First-principles data

crystal, method, remark, "reaction energy relative to isolated adsorbed species, without coadsorbate interactions [eV]"
*C2H5 → *CH3CH + *H over Mo(111), optB88-vdW//rev-vdW-DF2, not checked against measurements, -0.02